| compound | case | theory | remark | average polar displacement of Zr along a [Å] | average b-axis polar displacement of zirconium atoms [Å] | avg. Zr polar shift ∥ c [Å] | ionic contribution to the polarization based on formal charges [μC cm⁻²] |
|---|---|---|---|---|---|---|---|
| perovskite SrZrO3 with 2 In for Zr and 1 O vacancy in 8 formula units | lowest arrangement found, stress-free, space group Pm, pseudocubic axes a ≤ b ≤ c | DFT (PBEsol) | not checked against measurements; includes local shifts around the defects | 0.000 | 0.022 | 0.025 | 2.9 |